First-principles data

H-passivated Si(110) slab, one H per top Si atom, with 4.8 HCl per square nanometre adsorbed on it, surface area of 1.25 nm² per cell by r2SCAN+rVV10 (remark: a rebuilt layer, which a real surface needn't reach; from a provisional projection) → mean ICOHP of the intact back bonds to Si before the modification (surface Si bonded to 1 H of the added atoms) -5.53 eV, mean ICOHP of the intact back bonds to Si after the modification (surface Si bonded to 1 H of the added atoms) -5.62 eV
β-Si₃N₄(0001) precovered with 6.0 F nm⁻² and 6.0 NH nm⁻², with a further 4.0 HF nm⁻² adsorbed, surface area of 1.50 nm² per cell by r2SCAN+rVV10 (remark: a rebuilt layer, which a real surface needn't reach; from a provisional projection) → mean ICOHP of the intact back bonds to Si before the modification (surface N bonded to 1 H of the added atoms) -8.19 eV, mean ICOHP of the intact back bonds to Si after the modification (surface N bonded to 1 H of the added atoms) -8.78 eV
initially bare Si0.5Ge0.5(100), with buckled dimers (p(2×2)), after adsorbing 1.6 HCl per nm², surface area of 1.23 nm² per cell by r2SCAN+rVV10 (remark: from a provisional projection; one random arrangement of the alloy) → mean ICOHP of the intact back bonds to Si before the modification (surface Ge bonded to 1 H of the added atoms) -4.84 eV, mean ICOHP of the intact back bonds to Si after the modification (surface Ge bonded to 1 H of the added atoms) -5.20 eV
initially clean, siloxane-capped alpha-quartz SiO₂(0001) after adsorption of 7.0 × 10¹⁴ HF molecules/cm², surface area of 1.44 nm² per cell by r2SCAN+rVV10 (remark: a rebuilt layer, which a real surface needn't reach; from a provisional projection) → mean ICOHP of the intact back bonds to Si before the modification (surface O bonded to 1 H of the added atoms) -9.11 eV, mean ICOHP of the intact back bonds to Si after the modification (surface O bonded to 1 H of the added atoms) -9.53 eV
4H-SiC(0001), with one H on each top Si atom, after adsorbing 4.1 HF per nm², 0.98 nm² cell by r2SCAN+rVV10 (remark: a rebuilt layer, which a real surface needn't reach; from a provisional projection; on the hexagonally stacked one of this polytype's two terraces) → mean ICOHP of the intact back bonds to Si before the modification (lifted surface C bonded to 1 H of the added atoms) -7.02 eV, mean ICOHP of the intact back bonds to Si after the modification (lifted surface C bonded to 1 H of the added atoms) -7.49 eV